DFT results

1. freestanding (011)-oriented HfO2 thin film 8 cation layers thick, cut from the ferroelectric orthorhombic Pca2_1 phase, c as the polar axis, negative surface decorated with H⁺ and positive surface with OH⁻, 3 of each per 1×2 cell of area 74 Å²: r2SCAN+rVV10 (remark: not checked against measurements; it may have no barrier to the lower form; only metastable) effective coordination number in cation layer 1 (counted from the polarization's positive face) 5.4, effective coordination number in cation layer 2 (counted from the polarization's positive face) 6.5, effective coordination number in cation layer 3 (counted from the polarization's positive face) 6.7, effective coordination number in cation layer 4 (counted from the polarization's positive face) 6.6, effective coordination number in cation layer 5 (counted from the polarization's positive face) 6.7, effective coordination number in cation layer 6 (counted from the polarization's positive face) 6.6
2. gas-phase ion-pair formation e⁻ + AlH2(SMe) → AlH(SMe)⁺ + H⁻ + e⁻: PBE0-D3(BJ)//ωB97X-D3(BJ) (remark: not checked against measurements) thermochemical threshold energy at 0 K 9.77 eV